Simulation summary

r²SCAN predicts that a Si-on-N antisite in β-Si3N4 (charge -1, C1 but nearly Cs symmetry, atom: the defect's Si, with 3 Si as neighbours) has a highest single-atom vibrational wavenumber with all other atoms frozen of 550 cm-1, a middle principal Einstein frequency of the atom with the rest of the lattice held fixed of 434 cm-1 and a lowest vibrational wavenumber from the single-atom partial Hessian (all other atoms frozen) of 349 cm-1.